Calculated properties

r²SCAN+rVV10 gives the band of the twist of GeH2 bonded to Ge and Si (one mode per cell) at the reacting site after the step Ge2H6(g) → Ge2H5* + H* (at neighbouring atoms of two dimers in one row (bare Si and bare Si)) on clean Si(001)-(2×1) surface (lateral cell size 2.4 nm²) (remark: the product may have lower forms) a harmonic vibrational frequency of 610 cm-1 and a harmonic wavenumber with deuterium substituted for hydrogen of 441 cm-1. RPBE at r²SCAN's lattice gives a complex of F on the O site and the Si vacancy in α-quartz SiO2 (space group P3_221) (charge +1, C1 symmetry, local vibrational mode: the highest of 2 found about its light atoms, an asymmetric O-O-Si stretch, in a phonon gap) (remark: its lab check passed, but had no case like this; further local modes may be missing) a vibrational wavenumber in the harmonic approximation using a cell with 72 sites and a single k point of 879 cm-1.